Simulation summary

According to harmonic transition-state theory on rev-vdW-DF2, the reaction Al(CH3CH(CH2)CH3)2(dmap)* → Al(CH3CH(CH2)CH3)2* + dmap* on Al-terminated NiAl(100) (dmap: 1-dimethylamino-2-propoxide) (remark: this method missed its lab check on barriers) has a log10 kf(200 °C) in s⁻¹ of 6.3, a log10 kf(300 °C) in s⁻¹ of 7.7, a log10 kf(400 °C) in s⁻¹ of 8.7, a log10(k_rev/s⁻¹) at 300 °C, per site at unit coverages of 5.9 and a log10 of the reaction probability per incident gas molecule at 300 °C of 0.0.

At the harmonic transition-state theory on rev-vdW-DF2 level, the reaction CH3OH* → CH2OH* + H* on Ru(0001) precovered with 1.3 cod per nm² (1.59 nm² cell, cod: 1,5-cyclooctadiene) (remark: this method missed its lab check on clean surfaces' barriers) shows a log10 kf(200 °C) in s⁻¹ of 5.6, a log10 kf(300 °C) in s⁻¹ of 6.7, a log10 kf(400 °C) in s⁻¹ of 7.5 and a log10(k_rev/s⁻¹) at 300 °C, per site at unit coverages of 4.2.